Calculated properties

With DFT (r2SCAN), we obtain for Ba4Mg3H14 [P-62m] an electrons per atom (filled shells, Ba 5p) of 6.0, a band centre from the valence band top (filled shells, Ba 5p) of -11.86 eV, an electrons per atom (filled shells, H 1s) of 1.6 and a band centre from the valence band top (filled shells, H 1s) of -1.70 eV.
Calculations on In$_2$HfF$_6$ [P$\bar{3}$m1] with r2SCAN shifted to the HSE06 gap yield a refractive index at long wavelengths of 1.89, an electronic permittivity of 3.59, a refractive index at 589 nm of 2.10, a birefringence at long wavelengths of 0.368, a birefringence at 589 nm of 0.606 and an onset of direct absorption at 1 per μm of 2.80 eV.